Computed values

When Bi on Ti's site in amorphous TiSi (mean over sites) is calculated with DFT-r2SCAN (remark: not checked against measurements; a learned potential made the glass; some hops end in hardly any well; only 2 sites gave a value; sites were chosen for an easy hop of the host's atom), the jump barrier into an adjacent titanium vacancy is 0.31 eV.
We ran PBEsol on r2SCAN geometries on Ge on Ti's site in amorphous TiSi (mean over sites) (remark: not checked against measurements; a learned potential made the glass; only 2 sites gave a value; sites were chosen for an easy hop of the host's atom) and found that its jump barrier into an adjacent titanium vacancy is 0.32 eV.
We ran RPBE on r2SCAN geometries on Y at an Ti site in a-Ti₄₂Si₈N₅₀ (mean over sites) (remark: not checked against measurements; a learned potential made the glass; some hops don't start from their lowest state; sites were chosen for an easy hop of the host's atom) and found that its jump barrier into an adjacent titanium vacancy is 0.39 eV.
We ran RPBE on r2SCAN geometries on Ga at an Ti site in a-TiB₂ (mean over sites) (remark: not checked against measurements; a learned potential made the glass; some hops end in hardly any well; sites were chosen for an easy hop of the host's atom) and found that its jump barrier into an adjacent titanium vacancy is 0.74 eV.